Fe$_7$Y$_3$Si$_2$ (C2/m), neutral Fe antisite on the Y site (Fe$_{\mathrm{Y}}$) (16-fold site), 36-atom cell; HSE06; density of states within about 0.4 eV of the Fermi energy 0.332 states/eV per atom; spin polarisation in the vicinity of the Fermi level -14.49 %; M$_{tot}$ per cell 47.66 μ_B; maximum atom-resolved spin moment 3.302 μ_B
InNb$_2$ (I4/mmm), vanadium on the Nb site, 1 in 18; PBEsol; density of states within about 0.4 eV of the Fermi energy 0.904 states/eV per atom